trigonal AsGa3N4 (No. 156), with the lattice vectors of InGa3N4 by PET-OMat-S (machine-learned potential) (remark: without LO-TO splitting) => highest Γ-point phonon frequency 623 cm-1
Ba3ZrTi2O9 (P4/mmm), +4.5% shear strain between [100] and [001] by DFT-PBE (remark: doubtful) => hole conductivity effective mass (directional harmonic mean) 1.195 m0
monoclinic SnGe3S4 (No. 6), with the lattice vectors of SnGe3Se4 by DFT-PBE (remark: doubtful) => hole conductivity effective mass (directional harmonic mean) 0.760 m0
monoclinic YSc3Al2N6 (No. 5), biaxially strained by -2% in the (001) plane by DFT-r2SCAN => hole conductivity effective mass (directional harmonic mean) 0.432 m0, strain energy 14.47 meV/atom, average in-plane stress (σxx + σyy)/2 (tensile > 0) -10.89 GPa